DFT-r2SCAN run on HfTiC [P63/mmc], (0001) surface, slab: large finished: meta-GGA (r2SCAN) adsorption energy for *Cl = -3.40 eV, E_ads of OH (r2SCAN) = -3.23 eV, E_ads(Cl) − E_ads(OH) (r²SCAN) = -0.17 eV
DFT-r2SCAN run on rhombohedral CuBe3 [#160], slab: large finished: meta-GGA (r2SCAN) adsorption energy for *Cl = -1.97 eV, E_ads of OH (r2SCAN) = -2.40 eV, E_ads(Cl) − E_ads(OH) (r²SCAN) = 0.43 eV